Computed values

Cu3AuI4 in P-43m
functional: LDA
remark: doubtful: it includes the strain energy of another functional's geometry
enthalpy of mixing ΔH_mix from the F-43m end members CuI and AuI: 6.658 meV per atom

CuAu3I4 in P-43m
functional: B3LYP
remark: doubtful: it includes the strain energy of another functional's geometry
enthalpy of mixing ΔH_mix from the F-43m end members CuI and AuI: 4.402 meV per atom

AuCuI2 in P-4m2
functional: rSCAN
enthalpy of mixing ΔH_mix from the F-43m end members CuI and AuI: 5.861 meV per atom